Calculated properties

[DFT (r2SCAN)] Al-site S at the commensurate NiAl(110)/3C-SiC(111) heterointerface, Si-terminated on the SiC side, 1.16 nm² of interface per solute atom, surface cell ratio 10:14, relative rotation 10.9°, residual SiC strain 1.4% / -0.6% (remark: this method missed its lab check; an idealized interface, with no sites tried inside the SiC; includes a transfer of charge that parted faces wouldn't have): Rice-Wang change in the work of separation per solute atom (negative if embrittling) (solute on the SiC fracture surface) = -0.74 eV, change in the work of separation per area (solute on the SiC fracture surface) = -0.10 J/m²
[DFT-PBEsol] Ta₂N (P-3m1, No. 164), randomly distributed substitutional Cl on N sites, 9% of N sites, equivalent to 3.0 per 100 total lattice sites (remark: many defects may have changed form on relaxing): density of states at the Fermi level = 0.43 states/(eV atom)